Formula  Case  Theory  Atoms-in-molecules (AIM) charge of one hafnium atom 3.1 Å from the defect's center [e]  Atoms-in-molecules (AIM) charge of one oxygen atom 3.2 Å from the defect's center [e]  Atoms-in-molecules (AIM) charge of one oxygen atom 3.3 Å from the defect's center [e]  Atoms-in-molecules (AIM) charge of one oxygen atom 3.5 Å from the defect's center [e]  Atoms-in-molecules (AIM) charge of one hafnium atom 3.6 Å from the defect's center [e]  Atoms-in-molecules (AIM) charge of one oxygen atom 3.6 Å from the defect's center [e]
baddeleyite-type HfO2  defect pair of a substitutional nitrogen impurity at the oxygen site and a substitutional carbon impurity at the oxygen site (N_O–C_O), charge state +1, at the O site coordinated by 3 Hf at 2.04–2.14 Å  r2SCAN  2.61  -1.29  -1.35  -1.31  2.64  -1.31